We ran DFT (PBEsol) on ordered Ta0.25Nb0.75As0.5P0.5 (Cm) and found that its lowest zone-centre optic mode frequency (negative when imaginary) is 133.3 cm-1.
When L12 MnPt3 (Pm-3m) is calculated with DFT (PBEsol), the lowest zone-centre optic mode frequency (negative when imaginary) is 124.2 cm-1.
When LiHTe (Ama2) is calculated with PET-OMAD-S (machine-learned potential) (remark: doubtful: it relaxed to a cell whose proportions differ from the given one's by over 8%), the lowest zone-centre optic mode frequency (negative when imaginary) is 50.99 cm-1.
When hafnium lead silicide (Hf10PbSi) (C2/m) (at the lattice parameters of Ti10PbSi) is calculated with DFT (PBEsol) (remark: doubtful: it relaxed to a cell whose proportions differ from the given one's by over 8%), the lowest zone-centre optic mode frequency (negative when imaginary) is 40.60 cm-1.
We ran DFT (r2SCAN) on Ir3Si2Al (P4/mmm) and found that its lowest zone-centre optic mode frequency (negative when imaginary) is 25.15 cm-1.
When copper zinc bromide (Cu2ZnBr4) (I-42m) is calculated with vdW-DF-cx, the lowest zone-centre optic mode frequency (negative when imaginary) is 29.92 cm-1.
When C2BiO3 (C2/m) (under biaxial strain of -1.6% in the (100) plane) is calculated with MACE-MPA-0+D3(BJ) (machine-learned potential), the lowest zone-centre optic mode frequency (negative when imaginary) is 50.38 cm-1.
We ran hybrid DFT (HSE06) on L12 PtPd3 and found that its lowest zone-centre optic mode frequency (negative when imaginary) is 135.2 cm-1.
When HgSbP (Cm) (+1.6% uniaxial strain along [010], other dimensions held) is calculated with rVV10, the lowest zone-centre optic mode frequency (negative when imaginary) is 25.58 cm-1.
When the Ta-Pd compound TaPd2 (Cmcm) is calculated with MACE-MPA-0 (machine-learned potential) (remark: doubtful), the lowest zone-centre optic mode frequency (negative when imaginary) is 133.6 cm-1.
When HfSn2S5Se (Cm) is calculated with rVV10, the lowest zone-centre optic mode frequency (negative when imaginary) is 33.01 cm-1.
When YAlO2S (P4mm) is calculated with DFT (PBEsol), the lowest zone-centre optic mode frequency (negative when imaginary) is 205.1 cm-1, the average electronic part of the relative permittivity is 4.663, the zero-frequency electronic refractive index (directional average) is 2.159 and the birefringence (ne − no) is -0.012.
We ran DFT (PBEsol) on Ag3TaS3Te (R3m) and found that its lowest zone-centre optic mode frequency (negative when imaginary) is 45.00 cm-1, its average electronic part of the relative permittivity is 5.737, its directionally averaged lattice thermal conductivity κL at 300 K is 2.780 W/m-K, its phonon thermal conductivity perpendicular to the c-axis at 300 K is 2.857 W/m-K, its lattice thermal conductivity in the c direction at 300 K is 2.628 W/m-K and its average κL at 300 K (isotopically pure) is 2.792 W/m-K.
When the Zr-Pt-Ni compound ZrPtNi4 (F-43m) (P = 5 GPa) is calculated with MACE-MPA-0 (machine-learned potential), the lowest zone-centre optic mode frequency (negative when imaginary) is 108.7 cm-1.
We ran r2SCAN+D3(BJ) on bismuth selenide chloride (P63mc) (at the lattice parameters of BiSeBr) and found that its lowest zone-centre optic mode frequency (negative when imaginary) is 13.19 cm-1.
We ran DFT (PBEsol) on the Fe-Ir compound Fe4Ir (I4/m) and found that its lowest zone-centre optic mode frequency (negative when imaginary) is 166.8 cm-1.
We ran DFT (r2SCAN) on Tl2H2I3Br (Fmm2) and found that its lowest zone-centre optic mode frequency (negative when imaginary) is 19.28 cm-1.
When LiBaAs (P63/mmc) is calculated with PET-OMat-S (machine-learned potential), the lowest zone-centre optic mode frequency (negative when imaginary) is 60.37 cm-1.
When ordered GeS0.2Se0.6Te0.2 (R3m) (P = 3 GPa) is calculated with DFT (r2SCAN), the lowest zone-centre optic mode frequency (negative when imaginary) is 44.41 cm-1.
We ran PET-OMat-S (machine-learned potential) on ordered AuIn0.5Ga0.5Se0.5Te1.5 (P1) (P = 6 GPa) and found that its lowest zone-centre optic mode frequency (negative when imaginary) is 25.56 cm-1.
We ran GAM on ordered Cd0.25Hg0.75S0.25Te0.75 (Amm2) (+1.6% biaxial strain in (001), no Poisson relaxation) and found that its lowest zone-centre optic mode frequency (negative when imaginary) is 19.03 cm-1.
We ran DFT (r2SCAN) on ordered CuSn0.5Ge0.5Te2 (I-42m) and found that its lowest zone-centre optic mode frequency (negative when imaginary) is 23.06 cm-1.
When CoNiCuAl2 (P3m1) (+1.5% shear strain between [0001] and [1-100]) is calculated with DFT (PBEsol), the lowest zone-centre optic mode frequency (negative when imaginary) is 139.7 cm-1.
When ordered Ba0.5Sr1.5Zn (P4mm) (+1% strain applied along the [001] axis) is calculated with DFT (PBEsol), the lowest zone-centre optic mode frequency (negative when imaginary) is 31.47 cm-1.